Simulation summary

r2SCAN gives Li2MoO4 (C2/c) a magnetic moment per atom of 0.0 μB per atom. r²SCAN+rVV10 predicts that CoI2 (R-3m) has a magnetic moment per atom of 0.0 μB per atom.